First-principles data

## amorphous Si3N4 with 4.3×10¹⁴ cm⁻² NH2 and 4.3×10¹⁴ cm⁻² NH, tetrakis(dimethylamido)titanium adsorbed, 1.16 nm² periodic slab model
HSE06-D3(BJ)//r2SCAN+rVV10 results
remark: not checked against measurements; one patch of a glass that a learned potential made; the slab has a lower form
ΔE_ads for the molecularly adsorbed state (negative = stable): -1.04 eV

## α-quartz SiO2(10-10) with 7.6 vicinal silanols per nm², surface O atom (bonded to 2 Si; 1.1 Å below the surface's top heavy atom; one of 5 alike)
r2SCAN ΔSCF on r2SCAN+rVV10 geometries results
remark: its lab check passed, but had no case like this
O 1s photoelectron peak position on a vacuum-referenced binding-energy scale calibrated with one experimental line: 538.25 eV
oxygen 1s core-electron binding energy shift (ΔCEBE) from the same level in the substrate: 0.14 eV
O 1s core-level shift excluding final-state screening, relative to the same line of the substrate: -0.08 eV
final-state component of the O 1s CLS (referenced to the substrate line): 0.22 eV

## process WO2(g) + e⁻ → WO(g) + O⁺(g) + 2e⁻
PBE0-D3(BJ)//ωB97X-D3(BJ) results
remark: not checked against measurements; a ground state's spin is unsure
0 K thermochemical threshold energy: 20.58 eV

## free-standing (110) slab of polar orthorhombic (Pca21) ZrO2 with 8 cation layers, biaxially strained by -3%, bare surfaces, polar axis [001]
r2SCAN+rVV10 results
remark: not checked against measurements; it may have no barrier to the lower form; only metastable; the k-mesh can miss a band edge
depth of the valence band maximum below the higher of the two surface vacuum levels: 5.90 eV
surface ionization potential on the side where the vacuum level lies lower: 5.03 eV
E_EA on the high-vacuum-level side of the film: 2.57 eV
electron affinity (EA) on the lower-vacuum-level side: 1.70 eV
calculated electronic band gap (counting any surface states): 3.3 eV

## the reaction cyclo[CH2CH2CH2CHCH]* → cyclo[CH2CH2CHCHCH]* + H* on N-terminated ε-TaN(10-11)
harmonic transition-state theory on RPBE//rev-vdW-DF2 results
log10 k_f(200 °C) in s⁻¹: 6.4
log10 k_f(300 °C) in s⁻¹: 7.6
log10 k_f(400 °C) in s⁻¹: 8.4
log10 k_b (s⁻¹ per site, unit coverages) at 300 °C: 3.3
log10 of the reaction probability per gas-surface collision at 300 °C: -4.7

## In2O3 (Ia-3) with Nb on 6.25% of the In sites (1.9×10²¹ cm⁻³), periodic array of neutral dopants, site beside 6 O, at the undoped r2SCAN lattice, site symmetry 2, no spin-orbit coupling
r2SCAN meta-GGA results
remark: not checked against measurements; another form is close in energy, and other methods may prefer it
M_tot per dopant: 0.82 μB
spin magnetic moment at the Nb site: 0.61 μB
magnetic moment on the nearest neighbors of Nb: -0.02 μB

## a-InGaZnO (In:Ga:Zn = 1:1:2), O atom (neighbours Ga at 1.87 Å (which has 4 O), Zn at 1.96 Å (4 O), Zn at 1.99 Å (4 O), Zn at 2.12 Å (4 O); 3.94 Å from the defect) at an O vacancy (charge +2; the missing O was bonded to 2 In and 2 Zn; nearest metals In at 2.0 Å, Zn at 2.4 Å, In at 2.5 Å, Zn at 3.2 Å and Zn at 3.3 Å), broadened by 1 eV, energy scale aligned to the experimental peak of ZnO
LAK with a full core hole on r2SCAN geometries results
remark: such values missed their lab check; a learned potential made the glass; includes a lasting rearrangement of the glass
O K-edge absorption onset at a cross section of 0.25 Mb: 532.47 eV
O K-edge XAS intensity-weighted average energy (IWAE, 528–548 eV): 538.31 eV
position of the 1st of 2 absorption peaks at the O K edge: 535.3 eV
O K-edge photoabsorption peak location (no. 2 of 2): 544.0 eV

## tetragonal HfO2 in P42/nmc with Al at 6.25% of the cation sites, compensating O vacancies at 1.56% and non-compensating O vacancies at 1.56% of the O sites, 0 GPa, Hf30Al2O62 quasirandom supercell, single configuration
r2SCAN meta-GGA results
remark: not checked against measurements; the tetragonal cell is distorted, and is tetragonal only on average; the cell is held, and may deform if free
mean electronic dielectric constant: 4.76

## a-InGaZnO (In:Ga:Zn = 2:1:2), O atom (bonded to 1 In and 3 Zn; 3.13 Å from the defect) at an O vacancy holding two H (charge +2; as one H on metal and a hydroxyl; the missing O was bonded to 1 In, 1 Ga and 2 Zn; nearest metals Zn at 1.8 Å, Zn at 2.0 Å, Ga at 2.2 Å, In at 2.9 Å and Zn at 3.3 Å)
r2SCAN meta-GGA results
remark: not checked against measurements; a learned potential made the glass; without the cell's charged background, about 0.2 eV higher per unit of positive charge; with the core hole its sign may differ
initial-state O 1s core-level binding energy shift relative to the O average in the defect-free film: 0.30 eV
initial-state oxygen 1s core-electron binding energy minus that of the same atom without the defect: 0.14 eV

## clean Ru(0001) surface, full inhibitor layer of CF3C2H4SH (bound by CF3C2H4SH → C3H4SF3* + ½ H2), lateral cell area 1.57 nm², 5.7 molecules per square nanometre
optB88-vdW//r2SCAN+rVV10 results
remark: r2SCAN+rVV10 missed its lab check on layers' densities and losses
mean reaction energy per molecule: -2.14 eV
reaction energy of re-inserting the least stable molecule into the layer: -1.92 eV

## gas-phase reaction Si(OMe)3(StBu) → Si(OMe)3(SH) + Me2C=CH2
PBE0-D3(BJ) results
remark: not checked against measurements
Δ‡H at 298 K (one step): 195.5 kJ mol⁻¹
one-step entropy change on activation at 298 K and 1 bar: 15 J/(mol K)

## the gas-phase ligand exchange Ti(N(CH3)2)4 + AlCl3 → Ti(N(CH3)2)3Cl + Al(N(CH3)2)Cl2
PBE0-D3(BJ)//ωB97X-D3(BJ) results
remark: not checked against measurements
ΔH_rxn at 298 K: -56.5 kJ mol⁻¹

## reaction GeH3-OH + HF + H3O⁺ (Ge–O cleavage, aq), microsolvated by 3 additional H2O, c(preassociated etchant) = 1 mol/L, associative path
r2SCAN-D4/SMD//B3LYP-D4 results
remark: this method missed its lab check; in ωB97M-V/SMD it lies below a neighboring minimum, so is no barrier from that side
Gibbs free energy difference ΔG at 25 °C of transition state 1 (Ge-F formation accompanied by H transfer) with respect to the sum of the isolated reactants: 15.7 kJ mol⁻¹

## gaseous Ti(NHMe)(OMe)3⁺, doublet, cation of: trimethoxo(methylamido)titanium
ωB97X-D3(BJ) results
distance between Ti and N: 2.113 angstrom
Ti–O distance (center to ligand): 1.742 angstrom
min ∠N-Ti-O: 103 degrees
widest angle at titanium between Ti–N and Ti–O bonds: 105 degrees
smallest oxygen–titanium–oxygen angle: 114 degrees
maximum bond angle θ(O-Ti-O): 115 degrees

## interstitial O in amorphous In-Zn-O with an In/Zn atomic ratio of 1/5, at a site where it rests at charge 0 as a peroxide ion, with O bonded to Zn at 2.05 Å, In at 2.39 Å, and O bonded to Zn at 2.03 Å, Zn at 2.22 Å, Fermi level at the conduction band minimum, against ½O2
HSE06 hybrid DFT results
remark: a learned potential made the glass; not checked against measurements, and a related check on crystals missed; one site in one model
charged-state formation energy (q = 0): 0.43 eV
charged-state formation energy (q = -2): -0.37 eV

## EtCOOH adsorbed on bare Mo(110), adsorbed as the whole molecule, 0.89 per square nanometre
rev-vdW-DF2 results
remark: the same calculation in r2SCAN+rVV10 missed its lab check
E_slab+ads − E_slab − E_ads,free: -1.77 eV

## gaseous SiMe2(iPr), name: isopropyldimethylsilicon
ωB97X-D3(BJ) results
zero-point energy: 4.575 eV

## AlMeCl2 adsorbed on Si(100)-(2×1), with one Cl on each dimer atom, adsorbed as the whole molecule, 0.85 per square nanometre
RPBE-D3//r2SCAN+rVV10 results
remark: not checked against measurements; counts from the monomer, though the vapour can be largely dimers; at best metastable, as a reacted form is lower in r2SCAN+rVV10
E_slab+ads − E_slab − E_ads,free: -0.31 eV

## amorphous HfO2 layer between (001)-oriented Ti3AlC electrodes, O atom (bonded to 2 Hf at 2.00 to 2.05 Å and 1 Ti at 2.02 Å; 2.0 Å into the amorphous HfO2 from the electrode's outer plane) in a stack
r2SCAN ΔSCF results
remark: atoms' shifts narrowly missed their lab check; one small model of the interface; the stack's own moments are left out; the shift's zero is unsure by a few tenths of an eV
O 1s binding energy shift relative to the average in amorphous HfO2 at 3 to 5.5 Å from the metal: -0.56 eV

## dissociation of an isolated RuFCl2 molecule into RuFCl and Cl⁻ upon capture of a free electron
B2GP-PLYP-D3(BJ)//ωB97X-D3(BJ) results
remark: not checked against measurements; an electronic state is unsure
0 K thermochemical threshold energy: -1.19 eV

## zinc-blende Si0.5Ge0.5, substitutional Y impurity at the Si site, ordered compound, not a random alloy, M_tot(q = 0) = 1 μB, M_tot(q = -1) = 0 μB
r2SCAN meta-GGA results
remark: from an extrapolated curve; such barriers missed their lab check, and real ones can be far lower
hole capture barrier E_b (classical, CCD, initial charge state q = -1): 0.01 eV

## the aqueous cleavage of the Si-N bond of Si(OH)3-NH2 (a cluster model of silicon nitride) by water, 3 further explicit waters, in pure water, associative path
ωB97M-V/C-PCM//B3LYP-D4 results
remark: this method missed its lab check
Gibbs free energy of the reactant complex relative to the separated reactants at 25 °C: 8.8 kJ mol⁻¹
ΔG_TS1 vs. isolated reactants (Si–O bond making plus 2 H transfers, T = 25 °C): 53.3 kJ mol⁻¹
Gibbs free energy change for forming the intermediate adduct from the separated reactants at 25 °C: -4.4 kJ mol⁻¹
free energy of the second transition state (Si–N bond breaking) relative to the isolated reactants at 25 °C: 4.2 kJ mol⁻¹
ΔG of the product complex vs. separated reactants (25 °C): -43.3 kJ mol⁻¹

## amorphous HfO2, one Ar atom, at one cell's bottleneck, in a ring of 5 Hf and 5 O atoms, centred 1.35 Å from the nearest atom of the undisturbed glass, closest contact Ar to O 2.39 Å, at the transition state
r2SCAN+rVV10 results
remark: a learned potential made the glass; bonds of the glass change; a lower path may be missing
Bader charge on Ar: -0.04 e
largest shift in position of a host atom: 1.41 angstrom
energy cost of deforming the glass: 4.30 eV

## ZrO2:Ti (Pca2₁, Ti on 6.25% of cation sites), (111) film, ε_xx = ε_yy = -3%, single SQS cell (Zr30Ti2O64)
DFT-LDA results
remark: not checked against measurements
mean static k value at fixed strain: 24.6
through-thickness static dielectric constant at fixed strain: 26.5
mean electronic dielectric constant: 5.66
ε_11^S (static, a = long axis): 21.0
static relative permittivity ε_r along the b axis at constant strain: 25.8
static dielectric constant along the polar c axis at fixed strain: 27.0

## gaseous AlMe2(CF3), name: dimethyl(trifluoromethyl)aluminium
B2GP-PLYP-D3(BJ)//ωB97X-D3(BJ) results
remark: an electronic state is unsure
vertical ionization potential: 10.62 eV

## gas-phase reaction SnMe3(nBu) → SnHMe3 + C4H8, C4H8: 1-butene
r2SCAN-D4//PBE0-D3(BJ) results
remark: not checked against measurements
enthalpy of reaction at 298 K: 99.4 kJ mol⁻¹

## gas-phase dissociative ionization e⁻ + NiF(dmamp) → NiF + dmamp⁺ (rearranged) + 2 e⁻, dmamp: 1-dimethylamino-2-methyl-2-propoxo
PBE0-D3(BJ)//ωB97X-D3(BJ) results
remark: not checked against measurements
0 K thermochemical threshold energy: 9.39 eV

## hydroxyl-terminated α-Al2O3(0001) at a bridging OH coverage of 15.3 nm⁻², C atom (bonded to 3 H and C; one of 2 alike) of intact adsorbed ZnEt2, coverage 0.73 × 10¹⁴ cm⁻²
PBEsol ΔSCF on r2SCAN+rVV10 geometries results
remark: not checked against measurements
core-level C 1s binding-energy shift (relative to C bonded to 3 H and C in gaseous ZnEt2): -1.48 eV

## one As-for-Si substitution 4.2 Å deep in TaSi2(10-12) with Si termination
rev-vdW-DF2 results
height of As relative to the top atomic plane of the clean surface: -4.15 angstrom
shift of As from its lattice site: 0.01 angstrom
r(As–nearest Ta): 2.59 angstrom
r(As–nearest Si): 2.64 angstrom
Bader charge on As: -0.73 e
maximum host-atom displacement: 0.09 angstrom

## the aqueous cleavage of the Ga-N bond of Ga(OH)2(H2O)-NHGa(OH)2(H2O) (a cluster model of GaN) by NH2OH (by its O), 3 further explicit waters, etchant at 1 mol/L, a path on which the metal first binds the new group
ωB97M-V/C-PCM//B3LYP-D4 results
remark: this method missed its lab check; the metal has fewer neighbors than in many solids, so may react far more easily than its film; the metal may hold too few waters; ωB97M-V's barriers on metals are below measured ones; forms with a further bridge, which can be much lower, were left out
overall free-energy barrier ΔG‡ (25 °C, largest climb from the reactants or any earlier minimum): 61.0 kJ mol⁻¹
log₁₀(k_TST/s⁻¹) per bond (25 °C, [etchant] = 1 M): 2.1

## gas-phase reaction Ir(thd)(cod) + H2 → IrH(cod) + Hthd, cod: 1,5-cyclooctadiene, thd: 2,2,6,6-tetramethyl-3,5-heptanedionato
transition-state theory on ωB97M-V results
remark: not checked against measurements; the saddle lies below the separated products; oxidative addition wasn't searched
log10(k_obs/s⁻¹) under pseudo-first-order conditions, 100 Pa co-reactant, 200 °C: -9.7
log10(k_obs/s⁻¹) under pseudo-first-order conditions, 100 Pa co-reactant, 300 °C: -6.1
log10(k_obs/s⁻¹) under pseudo-first-order conditions, 100 Pa co-reactant, 400 °C: -4.6

## reaction Co(iPr-dad)2(g) + 2/3 Si3H8(g) → CoSi2(s) + 8/3 CH3CCH(g) + 2 CH3CN(g) + C2H4(g) + 2 HCN(g) + 22/3 H2(g), iPr-dad: 1,4-diisopropyl-1,4-diazabutadiene
RPBE//rev-vdW-DF2 results
remark: this method missed its lab check, putting depositions too far uphill
electronic reaction energy ΔE_r: 8.04 eV
thermodynamic driving force as ΔG of reaction at 200 °C, each gas at 1 bar: -3.00 eV
thermodynamic driving force as ΔG of reaction at 300 °C, each gas at 1 bar: -4.93 eV
thermodynamic driving force as ΔG of reaction at 400 °C, each gas at 1 bar: -6.87 eV